Ca₃SeS₂ (10-10) surface [#164], terminated by Ca (out of CaS), with S (out of CaS) and CaSe beneath by r²SCAN → specific surface energy 1.13 J/m²
alpha-Ti₄Bi₂O₁₁ (100) surface, terminated by a half-occupied layer of BiO, with a half-occupied layer of O, a half-occupied layer of O, a half-occupied layer of BiO and Ti beneath by r²SCAN → specific surface energy 0.72 J/m²
MgBaSi (001) surface [#62], Ba-terminated, with Si beneath by r²SCAN (remark: The ionisation energy lies outside the usual range, so it may be wrong) → specific surface energy 0.77 J/m²
SmKS₂ (10-14) surface [#166], S-terminated, with KSm beneath by r2SCAN+rVV10 → specific surface energy 0.55 J/m²